{"compound": "the reaction N2H4* → NH2NH* + H* on Ru(0001) precovered with 9.8 CO per nm²", "system": "1.02 nm² cell", "method": "optB88-vdW//rev-vdW-DF2", "remark": "not checked against measurements", "reaction energy with each species adsorbed separately [eV]": -0.42}
{"compound": "amorphous phase of In-Ga-Zn-O with 4:2:3 cation stoichiometry", "system": "In atom (neighbours O at 2.09, 2.19, 2.20 and 2.30 Å; H at 1.76 Å; nearest metal Ga at 3.18 Å; 1.76 Å from the defect) at an O vacancy holding one H (charge -1; as H on metal; the missing O was bonded to 1 In, 1 Ga and 2 Zn; nearest metals Ga at 1.7 Å, Zn at 1.9 Å, Zn at 1.9 Å, In at 2.6 Å and Ga at 3.2 Å)", "method": "LAK on r2SCAN geometries", "remark": "such values missed their lab check, which had only other elements; a learned potential made the glass; metals trap two of the electrons, and in HSE06 such forms are almost never as stable as charge +1", "¹¹⁵In NQCC (C_Q) [MHz]": -315, "electric-field-gradient (EFG) asymmetry η": 0.26}
{"compound": "MoCl5 on H-terminated 4H-SiC(0001), all top-layer Si dangling bonds capped by H", "system": "coverage 1.02 × 10¹⁴ cm⁻², molecular state", "method": "r2SCAN+rVV10", "remark": "not checked against measurements; the gap nearly closes, so it's sensitive to the cell and method", "binding energy to the surface (negative if bound) [eV]": -0.37}
{"compound": "wurtzite AlN", "space_group": "P63mc", "system": "Ge on Al's site next to Zr on Al's site, charge +1, spin 1/2, about Cs symmetry, nucleus: Ge with 4 N at 1.85 to 1.89 Å, part of the defect, 3.35 Å from the atom with the most spin", "method": "hybrid DFT (HSE06)", "remark": "this charge is never the stable one; the isotropic part lacks core polarization", "⁷³Ge principal hyperfine coupling constant of smallest magnitude [MHz]": -41.4, "intermediate-magnitude principal value of the ⁷³Ge hyperfine tensor [MHz]": -41.6, "germanium-73 hyperfine interaction along the principal axis of strongest coupling [MHz]": -44.9}
{"compound": "Zn and Hf co-doped wurtzite AlN (16.7% and 16.7% of cation sites, respectively)", "system": "(0001) film, +1% biaxial strain, one Al32Zn8Hf8N48 SQS, lowest-barrier unconstrained switching path found, 48 f.u.", "method": "DFT (PBEsol)", "remark": "not checked against measurements", "switching barrier Eb [meV per formula unit]": 65.9}
{"compound": "amorphous In-Zn oxide (In:Zn = 1:2)", "system": "O atom (bonded to 1 In and 3 Zn at 1.89 to 2.12 Å), defect-free, quenched sample 7", "method": "r2SCAN with semicore states", "remark": "such values missed their lab check; a learned potential made the glass", "¹⁷O quadrupolar coupling constant C_Q [MHz]": -1.00}
{"compound": "amorphous InZnO_x (In/Zn = 5/1)", "system": "O atom (bonded to 4 In; 2.74 Å from the defect) at an O vacancy holding two H (charge +2; as one H on metal and a hydroxyl; the missing O was bonded to 2 In and 1 Zn; nearest metals Zn at 1.8 Å, In at 2.2 Å, In at 2.5 Å, In at 3.4 Å and In at 3.4 Å)", "method": "HSE06 on r2SCAN geometries", "remark": "such values missed their lab check; a learned potential made the glass", "¹⁷O quadrupolar coupling constant C_Q [MHz]": 3.66}
{"compound": "the gas-phase abstraction Si(CH3)3(N(CH3)2) + O → Si(CH3)3(N(CH2)(CH3)) + OH", "method": "transition-state theory with Eckart tunneling on ωB97M-V//ωB97X-D3(BJ)", "remark": "overstated, as the saddle lies below the reactants", "log₁₀ of the rate coefficient in cm³ molecule⁻¹ s⁻¹ at 100 °C in the high-pressure limit": -11.3, "log₁₀ of the rate coefficient in cm³ molecule⁻¹ s⁻¹ at 200 °C in the high-pressure limit": -11.4, "log₁₀ of the rate coefficient in cm³ molecule⁻¹ s⁻¹ at 300 °C in the high-pressure limit": -11.5, "log₁₀ of the rate coefficient in cm³ molecule⁻¹ s⁻¹ at 400 °C in the high-pressure limit": -11.5}